First-principles data

We ran rev-vdW-DF2 on the band of the Si-O stretch of OH bonded to Si (mixed with the motion of the slab's own bonds; 2 modes per cell) at the reacting site before the step O-HfI3* + NH3 → O-HfI2(NH2)* + HI (earlier: HfI4 binds at O-H and loses I as HI) on alpha-cristobalite SiO$_2$ (101) surface carrying 4.9 × 10¹⁴ single silanols/cm² (1.6 nm² surface cell) (remark: such values missed their lab check in r2SCAN+rVV10) and found that its harmonic wavenumber (intensity-weighted mean) is 947 cm-1.
When AlP (F-43m) at a substitutional Se doping level of 3.8×10²⁰ cm⁻³ (P-site dopant fraction x = 1.56%) (periodic dopants in the neutral charge state, lattice vectors of the r2SCAN-relaxed undoped host, spin-orbit effects omitted) is calculated with HSE06 on r²SCAN geometries (remark: not checked against measurements), the Fermi level above the conduction band edge is 0.234 eV.